DFT results

With DFT-HSE06, we obtain for HfZrIr6B (hafnium zirconium iridium boride) in #216 a computed band gap of 0.0 eV.
With DFT-HSE06, we obtain for the (010) surface plane of CoNiB (cobalt nickel boride) in #43 (9.2 Å thick) a computed band gap of 0.0 eV.
With HSE12, we obtain for PbI2 in P3m1 a computed band gap of 3.2 eV. Measurements on PbI2 (P-3m1) find a band gap of 2.32 eV (298 K, direct).
With PBEsol+DMFT, we obtain for the (001) surface plane of Rb2CoF4 (rubidium cobalt fluoride) in #139 (20.5 Å thick) a computed band gap of 5.4 eV.
With r2SCAN+SOC, we obtain for the (010) surface plane of Y2ScN3 (yttrium scandium nitride) in #71 (4.8 Å thick) a computed band gap of 1.0 eV.
With DFT-HSE06, we obtain for the (10-10) surface of HfNb2C3 in P-3m1 (5.5 Å film) a computed band gap of 0.0 eV.
With DFT-HSE06, we obtain for Hf2TaAg intermetallic in #40 a computed band gap of 0.0 eV.
Calculations on ZnIr2Sn2 intermetallic in #164 with DFT-PBEsol yield a computed band gap of 0.0 eV.
With HISS, we obtain for Ca10LiIn in P-1 a computed band gap of 0.0 eV.
Calculations on Ge1 O1 Se1 in #144 with DD-RSH-CAM yield a computed band gap of 3.0 eV.
With DFT-HSE06, we obtain for the (001) surface plane of GdS2 (gadolinium disulfide) in #14 (3.9 Å thick) a computed band gap of 3.4 eV.
With DFT-HSE06, we obtain for the (10-10) surface plane of AgAl5 intermetallic in #164 (7.4 Å thick) a computed band gap of 0.0 eV.
With DFT-HSE06, we obtain for the (110) surface plane of Au5AgZn4 intermetallic in #123 (4.3 Å thick) a computed band gap of 0.0 eV.
Calculations on BaAg2Zn2 in Fmmm with DFT-r2SCAN yield a computed band gap of 0.0 eV.
Calculations on Y3Ni2AuIn3 intermetallic in #189 with vdW-DF2 yield a computed band gap of 0.0 eV.
Calculations on the (10-10) surface plane of Cs2KI3 (cesium potassium iodide) in #164 (13.6 Å thick) with DFT-HSE06 yield a computed band gap of 3.9 eV.